## NaFeS2 [I-42d], keeping the AgFeS2 lattice
DFT-HSE06 results
mean distance to the nearest neighbour: 2.320 Å
mean distance from the Na site to its 4 nearest neighbours: 2.627 Å

## BaGe2As2 [P42mc], [001], [100] shear strain component = +1.5%
DFT-HSE06 results
mean distance to the nearest neighbour: 2.623 Å
shortest distance from Ge to its first shell of neighbours: 2.420 Å
longest distance from Ge to its first shell of neighbours: 2.591 Å

## TaNbRu4 [P-3m1], on the lattice of TaNbCo4
DFT-r2SCAN results
mean distance to the nearest neighbour: 2.493 Å
mean distance from the Ru site to its 6 nearest neighbours: 2.409 Å

## Sn4Zn4S7Se [P3m1], keeping the Pb4Zn4S7Se lattice
r²SCAN+rVV10 results
mean distance to the nearest neighbour: 2.480 Å
mean distance from the Sn site to its 3 nearest neighbours: 2.665 Å

## MgLuPd4In2 [R-3m], +1.5% uniaxial deformation along [0001], cell otherwise fixed
DFT-r2SCAN results
mean distance to the nearest neighbour: 2.809 Å
shortest distance from Pd to its first shell of neighbours: 2.794 Å
longest distance from Pd to its first shell of neighbours: 3.384 Å

## HfSSe [P63mc], on the lattice of ReSSe
rev-vdW-DF2 results
mean distance to the nearest neighbour: 2.525 Å
mean distance from the Hf site to its 6 nearest neighbours: 2.563 Å

## GeAs2Te4 [R-3m], +2% uniaxial strain along [11-20], other dimensions held
rev-vdW-DF2 results
mean distance to the nearest neighbour: 2.903 Å
shortest distance from As to its first shell of neighbours: 2.855 Å
longest distance from As to its first shell of neighbours: 3.037 Å

## AlB4Sb3As2 [R3m], +2.25% uniaxial deformation along [11-20], cell otherwise fixed
DFT-PBEsol results
mean distance to the nearest neighbour: 2.215 Å
shortest distance from As to its first shell of neighbours: 2.071 Å
longest distance from As to its first shell of neighbours: 2.204 Å